Simulation summary

At the GGA-PBEsol level, a 2D sheet of ordered BiOBr₀.₅I₀.₅ (remark: doubtful) shows an electron affinity of 4.92 eV.

According to LDA, the ordered Sc₀.₂₅In₀.₂₅Al₀.₅N (112̄0) surface (P3m1, trigonal) (8.3 Å slab) has an electron affinity of 3.63 eV.

According to HSE, the Ge₂Si (100) surface (P2/m, monoclinic) (hydrogen-terminated film, 10.3 Å thick) has an electron affinity of 3.11 eV.

According to vdW-DF2, the Pb₃CdSnTe₅ (010) surface (Cm, monoclinic) (9.0 Å slab) has an electron affinity of 4.19 eV.